Calculated properties

[DFT (r2SCAN)] theta-Al2O3 (space group C2/m), interstitial Si, in the lowest form on its migration path (remark: not checked against measurements): lowest principal value of the elastic dipole (positive if it expands the crystal) (charge 0) = 7.0 eV, middle principal value of the elastic dipole (positive if it expands the crystal) (charge 0) = 23.2 eV, highest principal value of the elastic dipole (positive if it expands the crystal) (charge 0) = 47.2 eV
[DFT (r2SCAN)] quartz-type GeO2, Fe interstitial (Fe_i), in the lowest-energy configuration along its migration path (remark: the supercell may bias an open shell's anisotropy; not checked against measurements): lowest principal value of the elastic dipole (positive if it expands the crystal) (charge +3, Fermi level at the valence band top) = -4.2 eV, middle principal value of the elastic dipole (positive if it expands the crystal) (charge +3, Fermi level at the valence band top) = -0.1 eV, highest principal value of the elastic dipole (positive if it expands the crystal) (charge +3, Fermi level at the valence band top) = 2.0 eV
[hybrid DFT (HSE06)] AlN, Sc–B defect pair (ScAl–BAl), ground-state configuration in each charge state (remark: not checked against measurements): lowest principal value of the elastic dipole (positive if it expands the crystal) (charge +1, Fermi level at the valence band top) = -3.4 eV, middle principal value of the elastic dipole (positive if it expands the crystal) (charge +1, Fermi level at the valence band top) = 3.8 eV, highest principal value of the elastic dipole (positive if it expands the crystal) (charge +1, Fermi level at the valence band top) = 9.5 eV
[hybrid DFT (HSE06)] rutile SnO2, Pd interstitial (Pd_i), in the lowest-energy configuration along its migration path (remark: not checked against measurements): lowest principal value of the elastic dipole (positive if it expands the crystal) (charge +2, Fermi level at the valence band top) = 7.8 eV, middle principal value of the elastic dipole (positive if it expands the crystal) (charge +2, Fermi level at the valence band top) = 16.5 eV, highest principal value of the elastic dipole (positive if it expands the crystal) (charge +2, Fermi level at the valence band top) = 23.3 eV
[DD-r²SCAN] cubic BN, S–C defect pair (SN–CN), ground-state configuration in each charge state (remark: not checked against measurements): lowest principal value of the elastic dipole (positive if it expands the crystal) (charge 0) = 27.4 eV, middle principal value of the elastic dipole (positive if it expands the crystal) (charge 0) = 28.1 eV, highest principal value of the elastic dipole (positive if it expands the crystal) (charge 0) = 28.4 eV
[DD-r²SCAN] InP, Ga on the P site (GaP), ground-state configuration in each charge state: lowest principal value of the elastic dipole (positive if it expands the crystal) (charge -1, Fermi level at the valence band top) = 0.2 eV, middle principal value of the elastic dipole (positive if it expands the crystal) (charge -1, Fermi level at the valence band top) = 6.2 eV, highest principal value of the elastic dipole (positive if it expands the crystal) (charge -1, Fermi level at the valence band top) = 6.2 eV
[DFT (r2SCAN)] diamond-cubic Ge (space group Fd-3m), As on Ge's site next to a vacancy of Ge, in its lowest form at each charge: lowest principal value of the elastic dipole (positive if it expands the crystal) (charge -2, Fermi level at the valence band top) = -13.5 eV, middle principal value of the elastic dipole (positive if it expands the crystal) (charge -2, Fermi level at the valence band top) = -5.4 eV, highest principal value of the elastic dipole (positive if it expands the crystal) (charge -2, Fermi level at the valence band top) = -3.1 eV
[DFT (r2SCAN)] GaAs, Ir interstitial (Ir_i), ground-state configuration in each charge state (remark: the spin is unsure): lowest principal value of the elastic dipole (positive if it expands the crystal) (charge +1, Fermi level at the valence band top) = 4.7 eV, middle principal value of the elastic dipole (positive if it expands the crystal) (charge +1, Fermi level at the valence band top) = 7.4 eV, highest principal value of the elastic dipole (positive if it expands the crystal) (charge +1, Fermi level at the valence band top) = 15.2 eV
[DFT (r2SCAN)] monoclinic HfO2 (space group No. 14), S–N defect pair (SO–NO), ground-state configuration in each charge state (remark: not checked against measurements): lowest principal value of the elastic dipole (positive if it expands the crystal) (charge +1, Fermi level at the valence band top) = 3.8 eV, middle principal value of the elastic dipole (positive if it expands the crystal) (charge +1, Fermi level at the valence band top) = 11.5 eV, highest principal value of the elastic dipole (positive if it expands the crystal) (charge +1, Fermi level at the valence band top) = 19.8 eV
[hybrid DFT (HSE06)] low quartz (SiO2), vacancy–Sn defect pair (VO–SnSi), ground-state configuration in each charge state (remark: not checked against measurements): lowest principal value of the elastic dipole (positive if it expands the crystal) (charge 0) = -5.0 eV, middle principal value of the elastic dipole (positive if it expands the crystal) (charge 0) = 3.0 eV, highest principal value of the elastic dipole (positive if it expands the crystal) (charge 0) = 4.0 eV
[hybrid DFT (HSE06)] wurtzite BeO (space group No. 186), Zn interstitial (Zn_i), in the lowest-energy configuration along its migration path (remark: not checked against measurements): lowest principal value of the elastic dipole (positive if it expands the crystal) (charge +2, Fermi level at the valence band top) = 17.5 eV, middle principal value of the elastic dipole (positive if it expands the crystal) (charge +2, Fermi level at the valence band top) = 19.4 eV, highest principal value of the elastic dipole (positive if it expands the crystal) (charge +2, Fermi level at the valence band top) = 32.0 eV
[DD-r²SCAN] MgO (space group Fm-3m), Na on Mg's site next to Na on Mg's site, in its lowest form at each charge (remark: the supercell may bias an open shell's anisotropy; not checked against measurements): lowest principal value of the elastic dipole (positive if it expands the crystal) (charge -1, Fermi level at the valence band top) = 10.0 eV, middle principal value of the elastic dipole (positive if it expands the crystal) (charge -1, Fermi level at the valence band top) = 13.5 eV, highest principal value of the elastic dipole (positive if it expands the crystal) (charge -1, Fermi level at the valence band top) = 14.0 eV
[DD-r²SCAN] 4H-SiC, Ga–As defect pair (GaSi–AsSi), ground-state configuration in each charge state (remark: not checked against measurements): lowest principal value of the elastic dipole (positive if it expands the crystal) (charge 0) = 8.7 eV, middle principal value of the elastic dipole (positive if it expands the crystal) (charge 0) = 9.0 eV, highest principal value of the elastic dipole (positive if it expands the crystal) (charge 0) = 9.0 eV
[DFT (r2SCAN)] zircon-type HfSiO4, C interstitial (C_i), in the lowest-energy configuration along its migration path (remark: a rival form or path lies close; not checked against measurements): lowest principal value of the elastic dipole (positive if it expands the crystal) (charge +4, Fermi level at the valence band top) = 8.6 eV, middle principal value of the elastic dipole (positive if it expands the crystal) (charge +4, Fermi level at the valence band top) = 12.9 eV, highest principal value of the elastic dipole (positive if it expands the crystal) (charge +4, Fermi level at the valence band top) = 22.2 eV
[DFT-PBEsol] cubic CaF2 (space group No. 225), Br interstitial (Br_i), in the lowest-energy configuration along its migration path (remark: not checked against measurements): lowest principal value of the elastic dipole (positive if it expands the crystal) (charge -1, Fermi level at the valence band top) = 16.3 eV, middle principal value of the elastic dipole (positive if it expands the crystal) (charge -1, Fermi level at the valence band top) = 18.4 eV, highest principal value of the elastic dipole (positive if it expands the crystal) (charge -1, Fermi level at the valence band top) = 26.2 eV
[DFT (r2SCAN)] Si, Co–Zn defect pair (Co_i–Zn_Si), ground-state configuration in each charge state (remark: the spin is unsure): lowest principal value of the elastic dipole (positive if it expands the crystal) (charge +1, Fermi level at the valence band top) = -1.9 eV, middle principal value of the elastic dipole (positive if it expands the crystal) (charge +1, Fermi level at the valence band top) = -1.9 eV, highest principal value of the elastic dipole (positive if it expands the crystal) (charge +1, Fermi level at the valence band top) = 9.2 eV
[DD-r²SCAN] HfZrO4 (space group Pc), F on O's site next to Sr on Hf's site, an ordered alloy, in its lowest form at each charge (remark: not checked against measurements): lowest principal value of the elastic dipole (positive if it expands the crystal) (charge -1, Fermi level at the valence band top) = 14.8 eV, middle principal value of the elastic dipole (positive if it expands the crystal) (charge -1, Fermi level at the valence band top) = 17.2 eV, highest principal value of the elastic dipole (positive if it expands the crystal) (charge -1, Fermi level at the valence band top) = 24.5 eV
[DFT (r2SCAN)] CuAu-type In0.5Ga0.5As, Pt on the Ga site (PtGa), chemically ordered alloy, most stable configuration at every charge state (remark: not checked against measurements): lowest principal value of the elastic dipole (positive if it expands the crystal) (charge -1, Fermi level at the valence band top) = -6.0 eV, middle principal value of the elastic dipole (positive if it expands the crystal) (charge -1, Fermi level at the valence band top) = 1.2 eV, highest principal value of the elastic dipole (positive if it expands the crystal) (charge -1, Fermi level at the valence band top) = 1.2 eV